Task: estimate the rev-vdW-DF2 result for SiBr$_{3}$Cl on tetragonal WSi$_{2}$(112) with Si termination.
Answer: zero-point energy change on adsorption 0.02 eV, net Bader charge on the adsorbate -0.03 e, work function change on adsorption (one adsorbate per 1.24 nm²) -0.08 eV and highest harmonic wavenumber of the adsorbate 562 cm-1

Q: What does rev-vdW-DF2 give for AlCl2F(ads) on Al3Ta(110) with Al termination?
A: The zero-point energy change on adsorption is 0.01 eV, the net Bader charge on the adsorbate is -0.97 e, the work function change on adsorption (one adsorbate per 1.4 nm²) is 0.50 eV and the highest harmonic wavenumber of the adsorbate is 473 cm-1.

Q: What does rev-vdW-DF2 give for CH$_{4}$(ads) on Rh(111)?
A: The zero-point energy change on adsorption is 0.01 eV, the net Bader charge on the adsorbate is -0.01 e, the work function change on adsorption (one adsorbate per 1.01 nm²) is -0.16 eV and the highest harmonic wavenumber of the adsorbate is 3055 cm-1.

Q: What does rev-vdW-DF2 give for MoBr4 adsorbed on Mo/Si-terminated tetragonal MoSi2(110)?
A: The zero-point energy change on adsorption is 0.02 eV, the net Bader charge on the adsorbate is -1.07 e, the work function change on adsorption (one adsorbate per 1.25 nm²) is 0.35 eV and the highest harmonic wavenumber of the adsorbate is 248 cm-1.

Q: What does rev-vdW-DF2 give for MoF$_{5}$(ads) on Mo(111) (remark: some starts fell apart, so it may be short-lived)?
A: The zero-point energy change on adsorption is 0.02 eV, the net Bader charge on the adsorbate is -1.85 e, the work function change on adsorption (one adsorbate per 1.2 nm²) is 0.88 eV and the highest harmonic wavenumber of the adsorbate is 595 cm-1.

Task: estimate the rev-vdW-DF2 result for N$_{2}$ on Al/Rh-terminated RhAl(110).
Answer: zero-point energy change on adsorption 0.06 eV, net Bader charge on the adsorbate -0.20 e, work function change on adsorption (one adsorbate per 1.01 nm²) 0.00 eV and highest harmonic wavenumber of the adsorbate 2177 cm-1

Q: What does rev-vdW-DF2 give for SiCl$_{2}$ on the Si-terminated (111) surface of CoSi$_{2}$?
A: The zero-point energy change on adsorption is 0.05 eV, the net Bader charge on the adsorbate is 0.01 e, the work function change on adsorption (one adsorbate per 1.12 nm²) is 0.10 eV and the highest harmonic wavenumber of the adsorbate is 524 cm-1.

Q: What does rev-vdW-DF2 give for Rh(CH$_{2}$CHCH$_{2}$)$_{3}$ on Si-terminated RhSi(011) in the MnP structure, indexed with b < a < c?
A: The zero-point energy change on adsorption is -0.02 eV, the net Bader charge on the adsorbate is -1.07 e, the work function change on adsorption (one adsorbate per 1.58 nm²) is -0.41 eV and the highest harmonic wavenumber of the adsorbate is 3123 cm-1.

Task: estimate the rev-vdW-DF2 result for Ru(tmm)(CO)3 adsorbed on Ru(10-11) (tmm: trimethylenemethane).
Answer: zero-point energy change on adsorption -0.12 eV, net Bader charge on the adsorbate -1.28 e, work function change on adsorption (one adsorbate per 1.59 nm²) -0.32 eV and highest harmonic wavenumber of the adsorbate 3117 cm-1

Task: estimate the rev-vdW-DF2 result for SiF$_{4}$ adsorbed on the silicon-terminated (021) face of the C49 polymorph of TiSi$_{2}$ (a axis shortest, b axis longest).
Answer: zero-point energy change on adsorption 0.02 eV, net Bader charge on the adsorbate -0.06 e, work function change on adsorption (one adsorbate per 1.36 nm²) 0.03 eV and highest harmonic wavenumber of the adsorbate 978 cm-1

Task: estimate the rev-vdW-DF2 result for AlH$_{2}$F on Al/Ni-terminated NiAl(110).
Answer: zero-point energy change on adsorption 0.05 eV, net Bader charge on the adsorbate -0.05 e, work function change on adsorption (one adsorbate per 0.94 nm²) 0.13 eV and highest harmonic wavenumber of the adsorbate 1905 cm-1

Q: What does rev-vdW-DF2 give for AlCl3 adsorbed on the Al-terminated (110) surface of γ-TiAl?
A: The zero-point energy change on adsorption is 0.01 eV, the net Bader charge on the adsorbate is -1.23 e, the work function change on adsorption (one adsorbate per 1.37 nm²) is 0.65 eV and the highest harmonic wavenumber of the adsorbate is 443 cm-1.

Task: estimate the rev-vdW-DF2 result for adsorbed CH$_{2}$CCHC(CH$_{2}$)OH on the Si-terminated (011) facet of PtSi (axes chosen so that b < a < c).
Answer: zero-point energy change on adsorption 0.07 eV, net Bader charge on the adsorbate -1.15 e, work function change on adsorption (one adsorbate per 1.58 nm²) -0.39 eV and highest harmonic wavenumber of the adsorbate 3589 cm-1

Q: What does rev-vdW-DF2 give for adsorbed SiCl$_{3}$I on the Si-terminated (011) facet of IrSi (axes chosen so that b < a < c)?
A: The zero-point energy change on adsorption is 0.01 eV, the net Bader charge on the adsorbate is 0.04 e, the work function change on adsorption (one adsorbate per 1.57 nm²) is -0.23 eV and the highest harmonic wavenumber of the adsorbate is 572 cm-1.

Q: What does rev-vdW-DF2 give for Al(CH3)BrCl adsorbed on Al/Sc-terminated Al3Sc(111) (remark: some starts fell apart, so it may be short-lived)?
A: The zero-point energy change on adsorption is 0 eV, the net Bader charge on the adsorbate is -0.86 e, the work function change on adsorption (one adsorbate per 1.16 nm²) is 0.14 eV and the highest harmonic wavenumber of the adsorbate is 3019 cm-1.

Q: What does rev-vdW-DF2 give for SiCl4 adsorbed on Si-terminated TaSi2(10-12)?
A: The zero-point energy change on adsorption is 0.02 eV, the net Bader charge on the adsorbate is -0.05 e, the work function change on adsorption (one adsorbate per 1.53 nm²) is -0.09 eV and the highest harmonic wavenumber of the adsorbate is 594 cm-1.

Task: estimate the rev-vdW-DF2 result for Ir(acac)(CO)2 adsorbed on Al/Ir-terminated IrAl(110) (acac: acetylacetonate).
Answer: zero-point energy change on adsorption -0.02 eV, net Bader charge on the adsorbate -0.77 e, work function change on adsorption (one adsorbate per 1.79 nm²) -0.39 eV and highest harmonic wavenumber of the adsorbate 3116 cm-1

Task: estimate the rev-vdW-DF2 result for CH3C(CH2)CH3 adsorbed on Al/Co-terminated CoAl(110).
Answer: zero-point energy change on adsorption -0.01 eV, net Bader charge on the adsorbate -0.58 e, work function change on adsorption (one adsorbate per 0.91 nm²) -0.75 eV and highest harmonic wavenumber of the adsorbate 2996 cm-1

Q: What does rev-vdW-DF2 give for AlHCl$_{2}$(ads) on Ni(111) (remark: some starts fell apart, so it may be short-lived)?
A: The zero-point energy change on adsorption is 0.01 eV, the net Bader charge on the adsorbate is 0.13 e, the work function change on adsorption (one adsorbate per 0.85 nm²) is 0.12 eV and the highest harmonic wavenumber of the adsorbate is 1884 cm-1.

Task: estimate the rev-vdW-DF2 result for SiH$_{4}$ on Si/Ti-terminated Ti$_{5}$Si$_{3}$(0001) (remark: the program warned about an electronic state).
Answer: zero-point energy change on adsorption 0.02 eV, work function change on adsorption (one adsorbate per 1.44 nm²) 0.15 eV and highest harmonic wavenumber of the adsorbate 2116 cm-1

Task: estimate the rev-vdW-DF2 result for SiCl$_{3}$OH on the Si-terminated (110) surface of Mo$_{3}$Si.
Answer: zero-point energy change on adsorption 0.01 eV, net Bader charge on the adsorbate -0.05 e, work function change on adsorption (one adsorbate per 1.35 nm²) -0.30 eV and highest harmonic wavenumber of the adsorbate 3519 cm-1

Task: estimate the rev-vdW-DF2 result for EtCpH adsorbed on Ir(111) (EtCpH: 1-ethylcyclopentadiene).
Answer: zero-point energy change on adsorption 0.01 eV, net Bader charge on the adsorbate -0.12 e, work function change on adsorption (one adsorbate per 1.03 nm²) -1.07 eV and highest harmonic wavenumber of the adsorbate 3074 cm-1

Q: What does rev-vdW-DF2 give for Al(N(CH3)2)2(Me-amd) adsorbed on Al-terminated RuAl(100) (Me-amd: N,N'-dimethylacetamidinate)?
A: The zero-point energy change on adsorption is 0.13 eV, the net Bader charge on the adsorbate is -0.65 e, the work function change on adsorption (one adsorbate per 1.61 nm²) is -0.93 eV and the highest harmonic wavenumber of the adsorbate is 3054 cm-1.

Q: What does rev-vdW-DF2 give for WO$_{2}$Cl(ads) on W(110)?
A: The zero-point energy change on adsorption is 0.02 eV, the net Bader charge on the adsorbate is -1.47 e, the work function change on adsorption (one adsorbate per 1.14 nm²) is 0.35 eV and the highest harmonic wavenumber of the adsorbate is 701 cm-1.

Task: estimate the rev-vdW-DF2 result for chd adsorbed on Si-terminated Mo5Si3(110) (chd: 1,3-cyclohexadiene).
Answer: zero-point energy change on adsorption 0.04 eV, net Bader charge on the adsorbate -1.27 e, work function change on adsorption (one adsorbate per 1.01 nm²) -0.83 eV and highest harmonic wavenumber of the adsorbate 3037 cm-1

Q: What does rev-vdW-DF2 give for cyclo[CH(SiI3)CHCHCHCH] adsorbed on Si-terminated NbSi2(10-12)?
A: The zero-point energy change on adsorption is 0.01 eV, the net Bader charge on the adsorbate is -1.34 e, the work function change on adsorption (one adsorbate per 1.53 nm²) is -0.60 eV and the highest harmonic wavenumber of the adsorbate is 3116 cm-1.

Task: estimate the rev-vdW-DF2 result for Si(CH$_{3}$)$_{3}$(N(C(CH$_{3}$)(NCH$_{3}$))(CH$_{3}$))/Cu(111).
Answer: zero-point energy change on adsorption 0.02 eV, net Bader charge on the adsorbate 0.02 e, work function change on adsorption (one adsorbate per 1.41 nm²) -1.22 eV and highest harmonic wavenumber of the adsorbate 3081 cm-1

Q: What does rev-vdW-DF2 give for Al(CH$_{3}$)I$_{2}$ adsorbate on the aluminum-terminated (001) face of θ-CuAl$_{2}$?
A: The zero-point energy change on adsorption is 0.01 eV, the work function change on adsorption (one adsorbate per 1.46 nm²) is 0.25 eV and the highest harmonic wavenumber of the adsorbate is 3016 cm-1.